DFT results

thallium cadmium chloride (TlCdCl₃) [Pnma, No. 62]; r2SCAN; D_calc 5.27 g/cm3; energy relative to competing phases -26 meV/atom; cohesive energy of the solid 2.74 eV per atom; vs measured: TlCdCl3 (phase not stated): density = 5.31 g/cm³